Calculated properties

crystal, symmetry, case, theory, remark, result
V (vanadium), Im-3m, migration of the carbon interstitial, PBEsol + harmonic transition-state theory on rescaled r²SCAN geometries and vibrations, "the same calculation in r2SCAN missed its lab check on diffusivities; run without spin, though r2SCAN would give the crystal moments", "log10 diffusivity (m²/s, T = 100 °C) -22.0; log10 diffusivity (m²/s, T = 400 °C) -15.2; log10 diffusivity (m²/s, T = 800 °C) -12.0; apparent activation energy of the diffusion coefficient at 400 °C 1.14 eV; log10 of the diffusion pre-exponential factor D_0 (m²/s) at 400 °C -6.6"
CdSe (cadmium selenide), F-43m, "four-layer ABAB-stacked (hexagonal) inclusion on (111), both faces together, repeated every 57 Å", r²SCAN, not checked against measurements, "calculated reference band gap, defect-free bulk 1.046 eV"
monoclinic hafnium oxide, -, "iridium at an interstitial site, net spin 2 μB at charge +5 and 1 μB at charge +4", HSE06, an unsure charge correction; the host also self-traps holes; such energies were too low in their lab check, vertical absorption energy for exciting a valence band electron to the defect at charge +5 0.95 eV
Si (silicon), -, "substitutional sulfur dopant paired with nitrogen at an interstitial site, net spin 0 μB at charge +1 and 1 μB at charge 0", r²SCAN, "depends on the cell's size; such barriers missed their lab check, and real ones can be far lower", electron capture barrier from Marcus theory (initial charge state +1) 0.00 eV
the gas-phase reaction BMe2(nPr) → BHMe2 + propene, -, -, transition-state theory on ωB97M-V, not checked against measurements, lg(k∞/s⁻¹) at T = 200 °C -2.8; lg(k∞/s⁻¹) at T = 300 °C -0.1; lg(k∞/s⁻¹) at T = 400 °C 1.8
gas-phase reaction BH2(OiPr) → BH(OiPr) + H, -, -, PBE0-D3(BJ), not checked against measurements, bond dissociation energy at 298 K (as an enthalpy) 416.6 kJ/mol; reaction entropy at 298 K and 1 bar 119 J/(mol K)
ZnInGaO4 (indium gallium zinc oxide), R3m, "hafnium on the gallium site, ordered model, charge +1, no free-carrier scattering, 1e20 defects/cm³", HSE06 (partly with r²SCAN force constants) + T-matrix and Boltzmann transport, "the same calculation in r2SCAN missed its lab check on dopants that give free carriers; the defect's scattering is probably a little low; the real, disordered material conducts heat much less well", "κ_L (⊥ c, 300 K) 23.5 W/m-K; κ_L ∥ c at 300 K 17.5 W/m-K"
Pt3Ga, I4/mcm, r2SCAN structure, r²SCAN, the lattice has imaginary phonons at 295 K in one or more functionals, G/A (ballistic) across (001) 0.503 ×10¹⁵ S/m²; G/A (ballistic) across (100) 0.576 ×10¹⁵ S/m²; G/A (ballistic) across (110) 0.595 ×10¹⁵ S/m²; G/A (ballistic) across (101) 0.576 ×10¹⁵ S/m²; G/A (ballistic) across (111) 0.584 ×10¹⁵ S/m²
aqueous oxidation of the Si-C bond of Si(OSiH3)3-CH3 (a cluster model of a low-k organosilicate) by H2O2 with F⁻, -, "3 further explicit waters, etchant at 1 mol/L, its parts already together, multistep oxidation", ωB97M-V/C-PCM//B3LYP-D4, this method missed its lab check, activation free energy at 25 °C (largest rise from the reactants or any earlier minimum) 161.0 kJ/mol; per-bond log10 TST rate (rate in s⁻¹) for 1 M preassociated etchant at T = 25 °C -15.4
aqueous speciation reaction [OsO4] + H2O = [OsO4(OH)]^- + H^+, -, -, LC-ωPBE-D3(BJ)/SMD//B3LYP-D4 with no outer waters and a literature proton hydration energy, the same calculation in ωB97M-V/SMD missed its lab check; the method's mean absolute error on like measurements is 4.1 log units, pKa (25 °C) 20.1
a Si dangling bond (backed by three Si) near the interface of SiO2 on Si0.75Ge0.25(001) strained to Si, -, "0.8 Å into the Si0.75Ge0.25 from interface 2, total charge 0, reaction: Si-H → bare Si + H on a nearby anion", r²SCAN + harmonic transition-state theory, "one path at one site in one model; only H's modes are counted, with one too many at the saddle; no tunnelling; the same calculation in HSE06 missed its lab check", "forward kinetic isotope effect, k_H/k_D, at 125 °C 1.3; forward kinetic isotope effect, k_H/k_D, at 400 °C 1.1"
surface decomposition of SiI2* to SiI* + I* on the Si termination of NiSi2(111), -, -, harmonic transition-state theory on rev-vdW-DF2, "this method missed its lab check on barriers; no saddle, as the path falls straight to the products; a reactant or product has no intact minimum", "log10 k_b (s⁻¹ per site, unit coverages) at 300 °C 9.7"
zinc blende GaN doped with 33.3% Gd on the cation sites, -, "stress-free, one quasi-random Ga32Gd16N48 cell", PBEsol, not checked against measurements, relative energy (wurtzite phase = 0) 60.4 meV per formula unit
O-site vacancy in the amorphous phase of In2O3, -, 180-atom sample no. 1, DD-PBE0, a learned potential made the glass; not checked against measurements; corrected for the glass's own relaxation; a lower path may be missing, long-range E_m from the lowest-energy site in the +2 charge state 0.93 eV
bare tungsten(110), -, "reaction AcOH → C2H3O2* + H* (by C-H scission; AcOH = acetic acid), 1.13 nm² cell", optB88-vdW//r²SCAN+rVV10, r2SCAN+rVV10 missed its lab check on barriers; the adsorbed molecule has a nearly broken bond, activation barrier from the adsorbed state 0.99 eV
HfZrO4 (HZO), P21, "hydrogen on the oxygen site, an ordered alloy, on the 2a site with 2 Zr + 1 Hf + 1 O neighbours at a mean 2.21 Å", r²SCAN, this charge state isn't settled, "shortest H–Zr bond length, q = -2 1.99 Å; H displacement from the ideal lattice site, charge state -2 0.51 Å; shortest H–Zr bond length, q = -3 1.89 Å; H displacement from the ideal lattice site, charge state -3 0.74 Å"